Compound; Case; Theory; Remark; Result
amorphous SiO2 with 4.1 OH/nm²; reaction O-H* + SiH(NMe2)3 → O-Si(NMe2)3* + H2 (SiH(NMe2)3 = tris(dimethylamino)silane), surface cell area 1.45 nm²; rev-vdW-DF2//r2SCAN+rVV10; "r2SCAN+rVV10 missed its lab check on barriers; one patch of a glass that a learned potential made; the slab has a lower form"; "barrier height measured from the adsorbed state 1.42 eV; apparent activation energy relative to the separated reactants 0.22 eV"
amorphous HfO2 with 6.7 OH/nm²; reaction Ru(dmbd)(CO)3 → Ru(dmbd)(CO)2* + CO (Ru(dmbd)(CO)3 = tricarbonyl(2,3-dimethylbutadiene)ruthenium), surface cell area 1.19 nm²; HSE06-D3(BJ)//r2SCAN+rVV10; "r2SCAN+rVV10 missed its lab check on barriers; one patch of a glass that a learned potential made; other bonds change too; the saddle may be that of another motion"; "barrier height measured from the adsorbed state 1.97 eV; apparent activation energy relative to the separated reactants 0.67 eV"
otherwise clean Si(001)-2×1; "reaction Al(CH3)2* → AlCH3* + CH3* (decomposition of an adsorbed fragment; the group's CH3 moves to a surface Si atom that is three or more bonds from its site, and its Al atom bonds to a surface Si atom that is two bonds from its site) at the two atoms of one dimer (Si-Al(CH3)2 and Si-CH3), 2.36 nm² cell"; HSE06-D3(BJ)//r2SCAN+rVV10; "r2SCAN+rVV10 missed its lab check on barriers; a state with two lone dangling bonds may have a lower, spin-polarized form; the surface rearranged as it relaxed"; "energy barrier measured from the start of the path 0.34 eV; barrier for the reverse reaction 1.38 eV; overall energy barrier (largest rise from any state to a later one) 0.41 eV"
H-covered 4H-SiC(000-1); reaction CH3(g) + H* → CH4(g) (abstraction by a radical) at a surface C atom, 0.98 nm² cell; r2SCAN+rVV10; this method missed its lab check on barriers; "ΔE‡ (from the adsorbed state) 0.30 eV; TS energy vs. separated reactants 0.20 eV; Eb,rev referenced to the adsorbed products 0.60 eV; max(Ej − Ei) over all states i and later states j of the reaction path, including the desorbed state 0.30 eV"
NH2/NH-terminated β-Si3N4(0001) (6.0 NH2 nm⁻², 6.0 NH nm⁻²); "reaction N-AlMeCl* + NH3 → N-AlCl(NH2)* + CH4 (co-reactant's ligand exchange; following N-H* + AlMe2Cl → N-AlMeCl* + CH4; the grafted Al is bonded to one N and two NH2 of the surface), 1.50 nm² supercell"; ωB97M-V//r2SCAN+rVV10; r2SCAN+rVV10 missed its lab check on barriers; "ΔE‡ (from the adsorbed state) 1.61 eV; TS energy vs. separated reactants 1.22 eV; backward barrier from an intermediate 2.63 eV"
clean Si(001)-2×1; reaction SiHCl3(g) → SiCl3* + H* (dissociative adsorption) at neighbouring atoms of two dimers in one row (bare Ge and bare Ge), 2.36 nm² cell; r2SCAN+rVV10; "this method missed its lab check on barriers; a state with two lone dangling bonds may have a lower, spin-polarized form"; "ΔE‡ (from the adsorbed state) 0.45 eV; TS energy vs. separated reactants 0.01 eV; barrier for the reverse reaction 1.77 eV; overall energy barrier (largest rise from any state to a later one) 0.45 eV"
otherwise H-passivated Ge(110) surface; reaction SiH3CH3(g) → SiH2CH3* + H* (dissociative adsorption) at two bonded surface atoms (bare Ge and bare Ge), 1.36 nm² supercell; r2SCAN+rVV10; this method missed its lab check on barriers; "ΔE‡ (from the adsorbed state) 0.72 eV; TS energy vs. separated reactants 0.31 eV; barrier for the reverse reaction 1.98 eV; overall energy barrier (largest rise from any state to a later one) 0.72 eV"
Ru(0001) (clean surface); "reaction HfCpCl3 → C5H4Cl3Hf* + H* (by C-H scission; HfCpCl3 = trichloro(cyclopentadienyl)hafnium), surface cell area 1.01 nm²"; optB88-vdW//r2SCAN+rVV10; "r2SCAN+rVV10 missed its lab check on barriers; the adsorbed molecule has a nearly broken bond"; barrier height measured from the adsorbed state 1.14 eV